compound  space group  theory  volume [Å³ per atom]
CaLaTc4Si4  P4/nmm  r2SCAN meta-GGA  17.9
K5Cs2O2I3  I4/mmm  r2SCAN+rVV10  34.6